Calculated properties

Formula  Space group  Theory  Least direct gap by QSGW [eV]
Hg₃BeTe₄  P4̄3m  QSGW  1.18
Zn2GeSiAs4  I-4  QSGW  1.86
AgZn₂GaSe₄  I4̄2m  QSGW  2.56
Ga4SnSb2Te  I-42m  QSGW  0.81